Simulation summary

gaseous In(NMe2)2 (name: bis(dimethylamido)indium) was studied in G0W0@ωB97X-D3(BJ)//ωB97X-D3(BJ) (remark: not checked against measurements), where its ionization energy of occupied level 1, counted from the highest, degenerate levels grouped equals 7.3 eV, its ionization energy of occupied level 2, counted from the highest, degenerate levels grouped equals 7.8 eV, its ionization energy of occupied level 3, counted from the highest, degenerate levels grouped equals 8.4 eV, its ionization energy of occupied level 4, counted from the highest, degenerate levels grouped equals 10.3 eV, its ionization energy of occupied level 5, counted from the highest, degenerate levels grouped equals 10.6 eV and its ionization energy of occupied level 6, counted from the highest, degenerate levels grouped equals 12.0 eV. Within HSE06, the arsenic-hydrogen pair (As_Ga–H_i) in GaAs (net magnetization 1 μB (q = 0), 0 μB (q = -1)) (remark: one charge is never the lowest (negative U); such values missed their lab check) is found to have an emission linewidth at 0 K for electron capture by the 0 charge state of 0.12 eV and a spectral width of the emission at T = 0 K (h⁺ capture, initial q = -1) of 0.11 eV. Within binary-encounter-Bethe (BEB) theory on G0W0 levels//ωB97X-D3(BJ), gaseous TaCl4(OPh) (name: tetrachloro(phenoxo)tantalum) (remark: not checked against measurements) is found to have a maximum total electron-impact ionization cross section of 32.8 Å² and an electron energy at which the ionization cross section peaks of 72 eV. A C atom (in C11H19O2; bonded to 3 H and C; one of 6 alike) of reacted 2,2,6,6-tetramethyl-3,5-heptanedione (enol) (split into C11H19O2 (on Mo) and H (on O)) on Mo(110)-(2×1)-O (θ = 1/2, 3-fold hollow sites) (adsorbed at an areal density of 0.55/nm²) was studied in r2SCAN ΔSCF on r2SCAN+rVV10 geometries (remark: not checked against measurements; other products may be lower), where its core-level C 1s binding-energy shift (relative to C bonded to 3 H and C in gaseous Hthd, a mean over 6 such atoms, after adding the adsorbate-free surface's work function) equals -0.42 eV, its initial-state part of the C 1s shift (relative to C bonded to 3 H and C in gaseous Hthd, a mean over 6 such atoms, after adding the adsorbate-free surface's work function) equals 1.14 eV and its final-state (screening) part of the C 1s shift (relative to C bonded to 3 H and C in gaseous Hthd, a mean over 6 such atoms, after adding the adsorbate-free surface's work function) equals -1.56 eV. the Si3H8* + F* → SiH3SiH2SiH2* + HF* step on Si-terminated TaSi2(10-12) bearing a F precoverage of 15.7 atoms per nm² (slab area 1.53 × 10⁻¹⁴ cm² per cell) was studied in harmonic transition-state theory on RPBE//rev-vdW-DF2 (remark: the surface itself rearranges; the layer rearranges into a lower form than its reference; the layer has a lower arrangement that the search missed; the barrier may be far too high, as the path may not begin at the reactant's lowest pose; the layer rearranges into a higher form than its reference, and a lower one may exist; the search may have missed a lower arrangement of the layer; may include a further rebuilding of the surface), where its log10 of the reverse rate constant in s⁻¹ at 300 °C, per site at unit coverages equals -7.6. a regular Si-Si bond with added 2 F near the interface of SiO2 on relaxed Si0.25Ge0.75(001) (0.7 angstroms inside the Si0.25Ge0.75 from interface 2) was studied in r2SCAN (remark: one site in one model; not checked against measurements), where its total energy gain from adding 2 free F atoms, charge state 0 throughout equals 9.71 eV, its binding energy relative to 2 free F atoms (positive if bound), Fermi level at the VBM of Si0.25Ge0.75 equals 9.71 eV, its E_bind (positive = bound) referenced to 2 F atoms in vacuum, E_F = (E_VBM + E_CBM)/2 of Si0.25Ge0.75 equals 9.71 eV and its binding energy of 2 F atoms with respect to free atoms, positive for bound, Fermi level at the Si0.25Ge0.75 conduction-band edge equals 9.71 eV. A surface Si atom (bonded to 3 Si, and to Cu of the adsorbate; 0.1 Å below the adsorbate-free surface's top heavy atom) beside the adsorbed product of the step Si-H* + Cu(dmap)2 → Si-Cu(dmap)* + Hdmap (dmap = 1-dimethylamino-2-propoxo) on Si(100)-(2×1) with the dangling bond of every dimer atom saturated by one H (adsorbed at an areal density of 0.85/nm²) was studied in r2SCAN on r2SCAN+rVV10 geometries (remark: the product may have lower forms), where its ground-state QTAIM charge of Si equals 0.01 e, its QTAIM charge of Si in the presence of the core hole, including the hole's charge equals -1.14 e, its site-resolved Si spin moment in the electronic ground state equals 0.14 μB and its μ_spin(Si) with the core hole equals 0.10 μB. Within LAK on r2SCAN geometries, a Zn atom (bonded to 4 O; 3.02 Å from the defect) at an O vacancy (charge +2; the missing O was bonded to 3 In; nearest metals In at 2.1 Å, In at 2.5 Å, In at 2.8 Å, Zn at 3.0 Å and Zn at 3.3 Å) in amorphous In-Zn-O with In:Zn = 2:1 (remark: such values missed their lab check; a learned potential made the glass; includes a lasting rearrangement of the glass) is found to have a ⁶⁷Zn quadrupole coupling constant (C_Q) of 32.5 MHz. Within G0W0@ωB97X-D3(BJ)//ωB97X-D3(BJ), gaseous SiMe3(NHtBu) (name: (tert-butylamino)trimethylsilane) is found to have an ionization energy of occupied level 1, counted from the highest, degenerate levels grouped of 8.6 eV, an ionization energy of occupied level 2, counted from the highest, degenerate levels grouped of 10.8 eV, an ionization energy of occupied level 3, counted from the highest, degenerate levels grouped of 11.4 eV, an ionization energy of occupied level 4, counted from the highest, degenerate levels grouped of 12.2 eV, an ionization energy of occupied level 5, counted from the highest, degenerate levels grouped of 13.2 eV and an ionization energy of occupied level 6, counted from the highest, degenerate levels grouped of 13.5 eV. The sulfur-vacancy pair (S_O–V_Hf) in monoclinic HfO2 (charge -1, spin 1/2, on the O site with 3 Hf at a mean 2.08 Å, about C1 symmetry, nucleus: O with 2 Hf at 1.96 to 1.98 Å, 2.37 Å from the atom with the most spin) was studied in HSE06 (remark: this charge is never the stable one), where its l = 1 component of the spin population in the atom's PAW sphere equals 0.154 electrons. Within r2SCAN, In2O3 (Ia-3) with Se on 4.17% of the O sites (1.9×10²¹ cm⁻³) (periodic array of neutral dopants, at the undoped r2SCAN lattice, site symmetry 1) (remark: not checked against measurements) is found to have an average distance from Se to its nearest neighbors of 2.488 angstrom, a shortest Se nearest-neighbor distance of 2.407 angstrom, a longest Se nearest-neighbor bond length of 2.569 angstrom, an off-centre displacement of selenium of 0.27 angstrom and an average nearest-neighbor distance of the replaced atom in the undoped crystal of 2.188 angstrom. Within r2SCAN+rVV10, substitutional manganese on the indium site in InSb is found to have a minimum Mn–Sb interatomic distance in charge state -1 of 2.70 angstrom and an off-centre displacement of the Mn atom at charge -1 of 0.10 angstrom. Within harmonic transition-state theory on RPBE//rev-vdW-DF2, CH2OH(ads) → CHOH(ads) + H(ads) on tetragonal MoSi2(110) (Mo/Si termination) is found to have a log₁₀ of the forward rate constant k_f (s⁻¹) at 200 °C of 7.5, a log₁₀ of the forward rate constant k_f (s⁻¹) at 300 °C of 8.6, a log₁₀ of the forward rate constant k_f (s⁻¹) at 400 °C of 9.4 and a log10 of the reverse rate constant in s⁻¹ at 300 °C, per site at unit coverages of 10.0. Within LAK on r2SCAN geometries, an O atom (bonded to 1 In and 3 Zn; 2.85 Å from the defect) at an O vacancy holding two H (charge 0; as two H on metals; the missing O was bonded to 4 Zn; nearest metals Zn at 1.9 Å, Zn at 1.9 Å, Zn at 2.3 Å, Zn at 2.4 Å and Zn at 3.1 Å) in amorphous In-Zn oxide (In:Zn = 1:5) (remark: such values missed their lab check; a learned potential made the glass) is found to have a C_Q (e²qQ/h) of ¹⁷O of 2.78 MHz. Within LDA on r2SCAN+rVV10 geometries, the W/o-HfO2/W stack in short circuit ((001)-oriented Pca2_1 film, (110)-oriented metal) (8 cation planes thick, bcc W strained to fit the film, abrupt single-domain model, polarization counted from cubic fluorite, with 1/2 H added for each outermost cation at its top interface, polarized away from the top interface) (remark: not checked against measurements) is found to have a top-contact Schottky barrier for electrons minus that of the stoichiometric contact of 0.15 eV. Within ωB97X-D3(BJ), the reaction of Ti(NH2)Br3 with NH3 to form Ti(NH2)2Br2 and HBr in the gas phase is found to have an internuclear separation of the reacting Ti–Br bond in the first reactant of 2.33 angstrom, a Mayer bond order in reactant 1 of the Ti–Br bond involved in the reaction of 1.14, a Ti partial charge in the first reactant (Hirshfeld scheme) of 0.39 e, a second reactant's reacting H–N bond length of 1.01 angstrom and a BO_Mayer(H–N) of the reacting bond in reactant 2 of 1.00. An O atom (neighbours In at 2.14 Å (which has 5 O), In at 2.21 Å (5 O), In at 2.27 Å (5 O), In at 2.31 Å (6 O)) in amorphous In-Ga-O with In:Ga = 3:1 (sample 6, generated by quenching, no defect introduced) was studied in HSE06 ΔSCF on r2SCAN geometries (remark: not checked against measurements; a learned potential made the glass), where its O 1s XPS binding energy shift vs. the mean over O atoms in the defect-free film equals -0.12 eV. Within r2SCAN+rVV10 with HSE06 band edges, interstitial Pt in galena (PbS) (space group Fm-3m) (with the pure elements as reservoirs) (remark: a lower state may be missing; not checked against measurements) is found to have a defect formation energy at mid-gap of 1.22 eV and an energetically most favorable charge state, Fermi level halfway between VBM and CBM of 0.00 e. Within r2SCAN+rVV10, the etch step CF3I(g) → CF3 (on 1 Ge) + I (on 1 Ge) (CF3I breaking its C-I bond) on bare Ge(111), with adatoms and rest atoms (2×2) (simulation box with 1.66 nm² in-plane area) is found to have a ZPE correction to E_a (adsorbed state → TS) of -0.02 eV, a ZPE correction to the transition-state energy relative to the separated reactants of -0.03 eV, a ZPE correction to the reactant adsorption energy of 0 eV and a ZPE(product) − ZPE(separated reactants) of 0.02 eV. Within HSE06, substitutional nickel on the lanthanum site in A-La2O3 (net spin moment: 2 μB for charge -1, 1 μB for charge -2, metastable defect configuration for charge -1) (remark: it has rearranged away from the named sites; the host also self-traps holes; such values missed their lab check) is found to have a spectral width of the emission at T = 0 K (h⁺ capture, initial q = -2) of 0.48 eV. Within r2SCAN, an O atom (bonded to 1 In and 3 Zn; 3.06 Å from the defect) at interstitial H (charge +1; as a hydroxyl; nearest metals Zn at 2.3 Å, Zn at 2.3 Å, Zn at 2.6 Å, In at 2.6 Å and In at 2.8 Å) in amorphous In-Zn oxide (In:Zn = 1:1) (remark: not checked against measurements; a learned potential made the glass; without the cell's charged background, about 0.2 eV higher per unit of positive charge; with the core hole its sign may differ) is found to have an initial-state O 1s core-level binding energy shift relative to the O average in the defect-free film of 0.25 eV and an O 1s binding energy shift in the initial-state approximation, relative to the same atom without the defect of -0.03 eV. Ru thermal ALD on Ru(0001) with RuH2(PF3)4 as the precursor and (CH3)3CNH2 as the co-reactant (doses: 10 Pa for 2 s then 100 Pa for 10 s, with 5 s purges) was studied in a mean-field microkinetic model on optB88-vdW//rev-vdW-DF2 (worse than guessing on published processes) (remark: this model missed its lab check; unlimited, CVD-like growth from an endless supply of gas, with solid C favoured), where its net areal density of Ru atoms added per cycle at 100 °C equals 0.20 atoms/nm². Within LAK on r2SCAN geometries, an O atom (bonded to 3 Ga; 3.16 Å from the defect) at an O vacancy holding one H (charge +1; as H on metal; the missing O was bonded to 3 Ga; nearest metals Ga at 1.9 Å, Ga at 2.2 Å, Ga at 2.2 Å, Ga at 3.2 Å and Ga at 3.4 Å) in amorphous Ga2O3 (remark: such values missed their lab check; a learned potential made the glass) is found to have a C_Q (e²qQ/h) of ¹⁷O of 5.53 MHz. Within PBEsol ΔSCF on HSE06 geometries, an O atom (bonded to 1 H at 0.97 Å, 1 Al at 2.08 Å, 1 Zn at 2.08 Å and 1 Ga at 2.12 Å; bonded to the added H; 0.6 Å into the amorphous In3GaZn2O8 from the interface) at Ti on In's site with added H (charge +2; 1.9 Å into the amorphous In3GaZn2O8 from the interface) in a stack of amorphous Al2O3 on amorphous In3GaZn2O8 (remark: atoms' shifts narrowly missed their lab check; one small model of the interface) is found to have a ΔBE(O 1s) vs. the interior mean of defect-free amorphous In3GaZn2O8 of 2.27 eV, an O 1s core-level shift in the initial-state approximation, relative to the average for atoms inside the amorphous In3GaZn2O8 in the absence of the defect of 1.18 eV and a total minus initial-state O 1s BE shift, both measured from the mean line inside the amorphous In3GaZn2O8 with the defect absent of 1.09 eV.